1. ZnTi$_{4}$GeC$_{2}$ (space group P$\bar{6}$m2, #187): DFT-PBE near-Fermi-level density of states (DOS, window half-width ≈ 0.2 eV) 0.486 states/eV per atom